DFT results

At the PET-OMAD-S (machine-learned potential) level, K₂TlGaSe₆ (Cm, No. 8) (remark: doubtful: the cell and its end members may not have kept one structure) shows an energy of mixing from KTlSe3 and KGaSe3 in the Cmc21 structure of 55.78 meV/atom.